DFT results

optB86b-vdW gives a bilayer of WSiGeN4 (N-Si-N-W-N-Ge-N from the bottom) on MoSi2N4 midway between AbBcBbA BaAcAaB and AbBcBbA CbBaBbC stacking (sites lettered from the bottom, anions in capitals, strained to a common lattice) (remark: not checked against measurements) an E − E(AbBcBbA BaAcAaB) of 35.35 meV per unit cell, an interlayer spacing d (between the facing atomic planes) of 3.081 angstrom and an electrostatic potential difference (vacuum above minus vacuum below) of -543.6 mV.
r2SCAN+rVV10 predicts that a bilayer of WSiGeN4 (N-Si-N-W-N-Ge-N from the bottom) on WSiGeN4 (N-Ge-N-W-N-Si-N from the bottom) with its upper layer shifted 1/6 of the cell's long diagonal from AbBcBbA AcCbCcA stacking (sites lettered from the bottom, anions in capitals, AbBcBbA BaAcAaB is at 1/3) (remark: not checked against measurements) has an E − E(AbBcBbA BaAcAaB) of 62.05 meV per unit cell and an interlayer spacing d (between the facing atomic planes) of 3.218 angstrom.